At the PBEsol level, orthorhombic beryllium mercury sulfide (BeHgS2) (Pmn21) shows a hole mass (harmonic mean over directions) of 0.914 m_e, a shear modulus (Hill average) of 32.17 GPa, a Young's modulus (Hill average) of 84.00 GPa, a Poisson's ratio (Hill average) of 0.305 and a longitudinal speed of sound in a polycrystal of 4.360 km/s.
According to PET-OMat-S (machine-learned potential), the point defect Cu_{Y}⁰ in hexagonal Y-Ni-Cu compound Y2Ni3Cu (P63/mmc) (36-atom cell, chemical potentials of the pure elements) has a formation energy of 0.3 eV.
According to BEEF-vdW, the point defect Cl_{Se} (site 4 of 5) in trigonal ordered Ga0.875Al0.125Te0.375Se0.625 (P3m1) (x_Cl = 6.67%) (remark: doubtful) has a net spin moment of the cell of 0.362 μB and a largest spin moment on one atom of 0.029 μB.
At the r²SCAN+SOC level, the (11-20) face of rhombohedral hafnium telluride (Hf2Te3) (R-3) (10.3 Å thick film) shows a work function of 4.5 eV.